IrZn$_{15}$ in #187
functional: revTPSS
formation energy per atom: -0.07 eV/atom

NaInSi$_2$O$_6$ clinopyroxene
functional: r2SCAN
formation energy per atom: -2.64 eV/atom

Pr2Ni2Hg in Cmmm
functional: r2SCAN
formation energy per atom: -0.40 eV/atom

Y$_2$Mn$_2$Co$_{15}$ in #166
functional: r2SCAN
formation energy per atom: -0.11 eV/atom

Fe9Ti3O16 in P-1
functional: r²SCAN+U
formation energy per atom: -2.10 eV/atom

YbCu$_4$Ga$_8$ in #139
functional: r2SCAN
formation energy per atom: -0.21 eV/atom

Sr$_{16}$Ni$_{15}$FeO$_{48}$ in #8
functional: r²SCAN+U
formation energy per atom: -1.89 eV/atom

TiSi$_2$O$_6$ in #5
functional: r2SCAN
formation energy per atom: -3.07 eV/atom

Ti$_2$ZnAl$_3$ in #65
functional: r2SCAN
formation energy per atom: -0.43 eV/atom

Ca$_2$Ag$_2$Zn in #71
functional: r2SCAN
formation energy per atom: -0.29 eV/atom

CeNiIn in P-62m
functional: r2SCAN
formation energy per atom: -0.48 eV/atom

CuAlTeS in #24
functional: r²SCAN+rVV10
formation energy per atom: -0.61 eV/atom

RuGe$_{53}$ in #216
functional: r²SCANh
formation energy per atom: 0.02 eV/atom

Ti$_4$VGe$_3$ in #162
functional: PBEsol
formation energy per atom: -0.73 eV/atom

TlCuTe in #187
functional: r²SCAN+rVV10
formation energy per atom: -0.17 eV/atom

ZnMnO$_3$ in #148
functional: r²SCAN+U
formation energy per atom: -1.82 eV/atom

Pd$_2$PtBi in #51
functional: r²SCAN+rVV10
formation energy per atom: -0.18 eV/atom

Zn$_{12}$ZrTi$_{23}$O$_{60}$ in #8
functional: r2SCAN
formation energy per atom: -2.80 eV/atom

BaBe2N2 in I4/mcm
functional: r2SCAN
formation energy per atom: -1.15 eV/atom

Na$_2$Bi in #71
functional: r2SCAN
formation energy per atom: -0.46 eV/atom

CuI$_3$ in #13
functional: r²SCAN+rVV10
formation energy per atom: -0.09 eV/atom

TaNiSi in #62
functional: r2SCAN
formation energy per atom: -0.71 eV/atom

Ti$_3$V in #71, ISPIN = 1
functional: r2SCAN
formation energy per atom: 0.14 eV/atom

SrAg$_3$As$_2$ in #12
functional: r²SCAN+rVV10
formation energy per atom: -0.45 eV/atom